Computed values

- monoclinic HfO2(-111) ALD starting surface with 2.3 terminal hydroxyls and 2.3 bridging hydroxyls (OH) per nm², reaction O-MoF5* + H2O → O-MoF4(OH)* + HF (co-reactant's ligand exchange; following O-H* + MoF6 → O-MoF5* + HF; the grafted Mo is bonded to two O of the surface), 1.31 nm² supercell: rev-vdW-DF2//r2SCAN+rVV10 (remark: not checked against measurements; the reference surface relaxed to a lower form) adsorption energy of the reactant before it reacts (negative values mean binding) -1.31 eV, energy of the separated products relative to the separated reactants 0.26 eV, best-site reaction energy including product desorption, from separated reactants to separated products (best of the sites found) 0.07 eV, E_rxn with the gaseous product still adsorbed, relative to the separated reactants -0.41 eV, ΔE_des of the gaseous product 0.66 eV
- F-covered α-cristobalite SiO2(101), 4.9 F per nm², ligand transfer F* + SiHCl(CH3)2 → Cl* + SiHF(CH3)2, which hands Cl to a top Si atom (originally bonded to 3 O and 1 F), 1.63 nm² supercell: RPBE//r2SCAN+rVV10 (remark: not checked against measurements) ΔE_ads before reaction (negative if bound) 0.21 eV, ΔE (separated reactants → separated products) 0.19 eV, energy change from the separated reactants to the products as adsorbed, desorption not included 0.35 eV, energy change on desorption of the gaseous product -0.16 eV
- (OH + H)/Si(100)-(2×1) at one pair per dimer with all OH along the same edge of the row, reaction O-H* + SiH3(NiPr2) → O-SiH3* + HNiPr2 (first ligand exchange), cell area 1.18 nm²: HSE06-D3(BJ)//r2SCAN+rVV10 (remark: not checked against measurements) ΔE_ads of the pre-reaction complex (negative when bound) -0.73 eV, reaction energy with reactants and products at infinite separation -0.78 eV, net energy change for adsorption plus surface reaction, starting from separated reactants and excluding product desorption -1.17 eV, energy required to desorb the gaseous product 0.39 eV
- β-Si3N4(0001) with 6.0 NH2 and 6.0 NH per nm², reaction N-H* + SiH3(NiPr2) → N-SiH3* + HNiPr2 (first ligand exchange), 1.50 nm² cell: HSE06-D3(BJ)//r2SCAN+rVV10 (remark: not checked against measurements) adsorption energy of the reactant before it reacts (negative values mean binding) -0.61 eV, energy of the separated products relative to the separated reactants -0.51 eV, E_rxn with the gaseous product still adsorbed, relative to the separated reactants -0.83 eV, ΔE_des of the gaseous product 0.32 eV
- bare (0001) face of alpha-phase Al2O3, etch step CH3F(g) → CH3 (on 1 O) + F (on 1 Al) (CH3F breaking its C-F bond), 1.37 nm² supercell: HSE06-D3(BJ)//r2SCAN+rVV10 (remark: not checked against measurements) ΔE_ads before reaction (negative if bound) -0.99 eV, reaction energy ΔE_r from the isolated reactants to the product -1.88 eV
- defective α-AlF3(01-12) surface with one AlF3 added as an ad-unit, ligand transfer F* + SiCl4 → Cl* + SiFCl3, which hands Cl to the added Al atom (originally bonded to 5 F; already with 2 Cl in place of as many F), 1.92 nm² supercell: rev-vdW-DF2//r2SCAN+rVV10 (remark: not checked against measurements) ΔE_ads before reaction (negative if bound) -0.52 eV
- Si0.5Ge0.5(100)-(2×1), with one H on each dimer atom, reaction Si-H* + BCl3 → Si-BCl2* + HCl (ligand exchange on a hydrogen-ended surface), 1.22 nm² cell: HSE06-D3(BJ)//r2SCAN+rVV10 (remark: not checked against measurements; one random arrangement of the alloy) adsorption energy of the reactant before it reacts (negative values mean binding) -0.38 eV, energy of the separated products relative to the separated reactants 0.41 eV, E_rxn with the gaseous product still adsorbed, relative to the separated reactants 0.21 eV, ΔE_des of the gaseous product 0.21 eV
- Cl-covered Ge(001)-2×1, reaction H2(g) + Cl* → H* + HCl(g) (exchange with a surface group; the two bonds swap partners) at a surface Ge atom, 2.56 nm² cell: RPBE//r2SCAN+rVV10 (remark: not checked against measurements) adsorption energy of the reactant before it reacts (negative values mean binding) 0.02 eV, energy of the separated products relative to the separated reactants 0.34 eV, E_rxn with the gaseous product still adsorbed, relative to the separated reactants 0.89 eV, ΔE_des of the gaseous product -0.55 eV
- clean Si0.75Ge0.25(001)-(2×1), reaction PH3(g) → PH2* + H* (dissociative adsorption) at the two atoms of one dimer (bare Si and bare Si), 2.41 nm² supercell: r2SCAN+rVV10 (remark: not checked against measurements; one random arrangement of the alloy) adsorption energy of the reactant before it reacts (negative values mean binding) -1.41 eV, overall reaction energy, from the separated reactants to the product -2.33 eV
- glassy AlOF, ligand transfer F* + SiHCl(CH3)2 → Cl* + SiHF(CH3)2, which hands Cl to a top Al atom (originally bonded to 4 F and 2 O), 1.39 nm² supercell: ωB97M-V//r2SCAN+rVV10 (remark: not checked against measurements; one site of one small amorphous model; the starting site has a lower form) ΔE_ads before reaction (negative if bound) -0.79 eV, ΔE (separated reactants → separated products) -0.10 eV, energy change from the separated reactants to the products as adsorbed, desorption not included -1.25 eV, energy change on desorption of the gaseous product 1.15 eV
- clean silicon (001) surface with a 2×1 reconstruction, reaction SiH4(g) → SiH3* + H* (dissociative adsorption; SiH3 goes to the Sn atom and H to the Si atom) at the two atoms of one dimer (bare Si and bare Sn), 2.36 nm² supercell: RPBE//r2SCAN+rVV10 (remark: not checked against measurements) adsorption energy of the reactant before it reacts (negative values mean binding) -0.02 eV, overall reaction energy, from the separated reactants to the product -1.04 eV
- uncovered W(110) surface, reaction CoCp(CO)2 → Co(C5H5)(CO)* + CO* (dissociative adsorption), 1.13 nm² supercell: rev-vdW-DF2//r2SCAN+rVV10 (remark: not checked against measurements) adsorption energy of the reactant before it reacts (negative values mean binding) -4.10 eV, overall reaction energy, from the separated reactants to the product -4.45 eV, reaction energy relative to the separated reactants, product at the best site found -4.77 eV
- hydroxylated wurtzite ZnO(0001) with 5.6×10¹⁴ cm⁻² bridging OH groups, reaction O-InMe2* + H2O → O-InMe(OH)* + CH4 (co-reactant's ligand exchange; following O-H* + InMe3 → O-InMe2* + CH4; the grafted In is bonded to one O and one OH of the surface), 1.08 nm² supercell: HSE06-D3(BJ)//r2SCAN+rVV10 (remark: not checked against measurements; the polar slab has an unscreened field) adsorption energy of the reactant before it reacts (negative values mean binding) -1.16 eV, energy of the separated products relative to the separated reactants -1.15 eV, best-site reaction energy including product desorption, from separated reactants to separated products (best of the sites found) -1.19 eV, E_rxn with the gaseous product still adsorbed, relative to the separated reactants -1.42 eV, ΔE_des of the gaseous product 0.27 eV
- (100) surface of HfF4, ligand transfer F* + GeCl4 → Cl* + GeFCl3, which hands Cl to a top Hf atom (originally bonded to 6 F), 1.52 nm² supercell: r2SCAN+rVV10 (remark: not checked against measurements) ΔE_ads before reaction (negative if bound) -0.64 eV, ΔE (separated reactants → separated products) 0.31 eV, energy change from the separated reactants to the products as adsorbed, desorption not included -0.41 eV, energy change on desorption of the gaseous product 0.72 eV
- 2×2 Al-adatom reconstruction of clean AlN(0001), reaction NH3(g) → NH2* + H* (dissociative adsorption; NH2 goes to the Al rest atom and H to the Al adatom) at an adatom and the nearest rest atom (bare Al and bare Al), cell area 1.00 nm²: RPBE//r2SCAN+rVV10 (remark: not checked against measurements) ΔE_ads of the pre-reaction complex (negative when bound) -1.40 eV, ΔE from reactants at infinite separation to product -1.33 eV
- clean Si0.25Ge0.75(001)-(2×1), reaction SiH4(g) → SiH3* + H* (dissociative adsorption) at the two atoms of one dimer (bare Si and bare Si), 2.51 nm² supercell: rev-vdW-DF2//r2SCAN+rVV10 (remark: not checked against measurements; one random arrangement of the alloy) adsorption energy of the reactant before it reacts (negative values mean binding) -0.27 eV, overall reaction energy, from the separated reactants to the product -1.91 eV